Simulation summary

PtPd5Fe4 in P4/mmm by r2SCAN+SOC -> μ₀M_spin 1.21 T
PuCu2Cs2O6 in R-3m by r²SCAN -> spin polarization at the Fermi level 100 %
C17H13FO4S in P-1 by r2SCAN+rVV10 -> number of 3p electrons per sulfur atom in filled states 2.8, centre of gravity of the occupied S 3p states with respect to the top of the valence band -5.80 eV, number of 2p electrons per fluorine atom in filled states 5.2, centre of gravity of the occupied F 2p states with respect to the top of the valence band -6.96 eV
Y2Mn2Ni15 in R-3m by r²SCAN -> magnetic moment 0.78 μB/atom
AlScMgS4 in Imma by HSE06 -> computed bandgap 2.09 eV
MgTi2Pt3 in P4/mmm by r²SCAN -> bare plasma frequency ω_pl 4.88 eV, root-mean-square Fermi velocity 5.70 ×10⁵ m/s, resistivity–mean free path product (ρλ) 12.5 ×10⁻¹⁶ Ω m², minimum plasma frequency 4.79 eV, maximum Drude plasma frequency 5.05 eV, resistivity–mean free path product along the best axis 11.9 ×10⁻¹⁶ Ω m²
Ga2MgLa3 in P4/mmm by r²SCAN -> absorptive part ε_2 of the interband dielectric function averaged from 800 to 2500 nm 43
InVRu2 in P4/mmm by r²SCAN -> bare plasma frequency ω_pl 3.08 eV, root-mean-square Fermi velocity 3.31 ×10⁵ m/s, resistivity–mean free path product (ρλ) 21.1 ×10⁻¹⁶ Ω m², minimum plasma frequency 2.06 eV, maximum Drude plasma frequency 3.48 eV, resistivity–mean free path product along the best axis 16.2 ×10⁻¹⁶ Ω m²
PdBaP2O7 in Pnma by r2SCAN+SOC -> VB spin splitting 0.00 meV, coefficient α of the SOC-induced valence-band spin splitting 0.00 eV Å, conduction band spin-splitting energy 0.00 meV, spin-splitting parameter α of the conduction band 0.00 eV Å
ScPd2Ba3O9 in P-3m1 by r²SCAN -> number of 5p electrons per barium atom in filled states 5.9, centre of gravity of the occupied Ba 5p states with respect to the Fermi energy -10.30 eV, number of 4d electrons per palladium atom in filled states 7.8, centre of gravity of the occupied Pd 4d states with respect to the Fermi energy -4.22 eV, number of 3d electrons per scandium atom in filled states 1.3, centre of gravity of the occupied Sc 3d states with respect to the Fermi energy -2.88 eV
C6H10Br2Cl2CuN8 in P21/c by r2SCAN+rVV10 -> Cu atomic magnetic moment μ(Cu) 0.57 μB, Br atomic magnetic moment μ(Br) 0.11 μB
ZnFeCa2N in P4/mmm by r²SCAN -> density of states at the Fermi level 0.42 per eV per atom
Al4PtThGe2 in R-3m by r²SCAN -> Fermi-level DOS including spin-orbit effects 0.29 per eV per atom
C3H7CdCl2NO2 in Pna2_1 by r2SCAN+rVV10 -> m_h* (∥ c) 0.84 m_e, hole effective mass along the a axis 2.9 m_e
InBaF5 in P2_1/c by r²SCAN -> DOS effective mass m_d* of the conduction band 0.62 m_e, effective density of states for electrons at T = 300 K 1.2e+19 cm^-3, energy difference between the first and second conduction bands 0.32 eV, m_h* 29 m_e, density-of-states mass m_d* for holes 13 m_e, N_V (300 K) 1.2e+21 cm^-3
PdRhCaAs2 in I-4m2 by r²SCAN -> optical dielectric constant (real part, 633 nm) -0.90, imaginary dielectric function ε_2(633 nm) 10
Mo15In2Se19 in R-3c by r²SCAN -> bare plasma frequency ω_pl 0.89 eV, root-mean-square Fermi velocity 1.19 ×10⁵ m/s, resistivity–mean free path product (ρλ) 77.0 ×10⁻¹⁶ Ω m², minimum plasma frequency 0.35 eV, maximum Drude plasma frequency 1.07 eV, resistivity–mean free path product along the best axis 54.7 ×10⁻¹⁶ Ω m²
Ga2Rh4CaSi in R-3m by r²SCAN -> shear modulus G 41.4 GPa, modulus of elasticity 107 GPa, Poisson's ratio 0.29, ρ_calc 8.36 g/cc, bulk modulus (K) 51.8 GPa, universal anisotropy 3.2
Al4NiSr in Pmma by r²SCAN -> formation energy from the elements -0.42 eV/atom
CaFr2At4 in I4/mmm by r2SCAN shifted to the HSE06 gap+SOC -> refractive index at 589 nm (E ⊥ c) 2.05, refractive index along the c axis at 589 nm 2.06
Pd3Se2S in P4_2/mbc by r2SCAN shifted to the HSE06 gap -> long-wavelength index of refraction 4.05, electronic dielectric constant 16.4, index of refraction at 589 nm 4.96, birefringence Δn at long wavelengths 0.112, birefringence value (Δn) at λ = 589 nm 0.047, energy at which direct absorption first reaches 1 per micrometre 1.23 eV
SnRh2Sb in P2_1/m by r²SCAN -> bare Drude plasma energy 3.56 eV, minimum unscreened plasma energy over polarizations 2.50 eV, energy of the lowest plasmon mode 17.71 eV, percentage of solar radiation absorbed by an opaque slab 48 %, luminous transmittance of a 10 nm thick film 25 %, hyperbolic spectral bandwidth Δ(ħω) 0.00 eV
PdRhTi2 in P4/mmm by r²SCAN -> imaginary part of the interband dielectric function at 3 eV 16, imaginary part of the interband dielectric function at 5 eV 11
C8H24N6NiO4 in P-1 by r2SCAN+rVV10 -> electron effective mass m* 20.00 m_e